Computed values

HSE06 on r²SCAN geometries predicts that a Zn atom (neighbours O at 1.90, 1.98 and 2.06 Å; H at 1.62 Å; nearest metal Zn at 2.77 Å; 1.62 Å from the defect) at an O vacancy holding two H (charge 0; as two H on metals; the missing O was bonded to 2 In and 2 Zn; nearest metals In at 1.9 Å, In at 2.2 Å, Zn at 2.3 Å, Zn at 2.3 Å and Ga at 3.4 Å) in low-density non-crystalline InGaZnO4 (mass density 5.24 g/cm³) (remark: such values missed their lab check; a learned potential made the glass; the sign means little, as η is near 1) has a C_Q(⁶⁷Zn) of 25.6 MHz and a η (EFG) of 0.94.